r2SCAN+rVV10 run on MnVSe4 (space group #12) finished: magnetisation = 0.39 T, spin polarisation at Fermi level = 60 %
r2SCAN run on In4GaSn4 (space group #10) finished: electrons per atom (filled shells, In 5s) = 1.2, band centre from the Fermi level (filled shells, In 5s) = -4.96 eV, electrons per atom (filled shells, In 5p) = 1.8, band centre from the Fermi level (filled shells, In 5p) = -3.54 eV, electrons per atom (filled shells, Ga 4s) = 1.4, band centre from the Fermi level (filled shells, Ga 4s) = -5.42 eV
r2SCAN run on SrPdGaSn (space group R3m) finished: mean Bader basin volume (Sr) = 21.1 Å³, mean Bader basin volume (Pd) = 25.0 Å³, mean Bader basin volume (Ga) = 21.1 Å³, mean Bader basin volume (Sn) = 32.1 Å³
r2SCAN+rVV10 run on Mg2P2Se6 (space group #12) finished: mean Bader charge (Mg) = 1.67 e, mean Bader charge (P) = 0.43 e, mean Bader charge (Se) = -0.70 e
r2SCAN run on Y2RhSi3 (space group #194) finished: energy of formation = -1.0 eV/atom
r2SCAN+U run on Mn3VO6 (space group Cmc21) finished: field gradient Vzz (V) = 2.53 ×10²¹ V/m², field gradient's asymmetry (V) = 0.68, quadrupole coupling size (V) = 3.18 MHz, highest NQR line (V) = 0.648 MHz
r2SCAN+rVV10 run on Tl3Bi3TiS8 (space group #166) finished: energy above hull = 31 meV/atom, cohesive energy = 3.62 eV/atom, density = 6.36 g/cm³, formation energy with spin-orbit coupling = -0.577 eV/atom
r2SCAN run on HfNi4Al3 (space group R-3m) finished: bulk modulus = 171 GPa
r2SCAN run on La2FePdN (space group #123) finished: log moment slope with log volume = 1.07, hydrostatic bulk modulus = 93.5 GPa
r2SCAN run on HoBi2O4Br (space group P4/mmm) finished: bulk modulus = 76 GPa
r2SCAN+U run on Ra3Mn2O8 (space group #166) finished: mean Bader basin volume (Ra) = 26.2 Å³, mean Bader basin volume (Mn) = 7.6 Å³, mean Bader basin volume (O) = 15.3 Å³
r2SCAN run on FeCo10B3 (space group Fm-3m) finished: electrons per atom (filled shells, Fe 3d) = 6.6, band centre from the Fermi level (filled shells, Fe 3d) = -3.27 eV, electrons per atom (filled shells, Co 3d) = 7.8, band centre from the Fermi level (filled shells, Co 3d) = -2.76 eV, electrons per atom (filled shells, B 2p) = 2.9, band centre from the Fermi level (filled shells, B 2p) = -4.76 eV